DFT results

We ran evGW0 on zinc-blende BAs and found that its calculated E<sub>gap</sub> is 2.11 eV. Experimentally, it has a band gap of 1.81 eV (cubic).
When Fe5Ir3 [Cmmm] is calculated with r2SCAN+rVV10, the net magnetization is 2.31 μ_B/atom.
We ran DFT-r2SCAN on the (31-2) facet of monoclinic Fe<sub>3</sub>Ir<sub>8</sub> [C2/m, no. 12] and found that its work function φ is 5.25 eV.
When orthorhombic Ca<sub>3</sub>NbO<sub>6</sub> [Cmc2<sub>1</sub>, no. 36] is calculated with DFT-HSE06, the calculated E<sub>gap</sub> is 2.27 eV.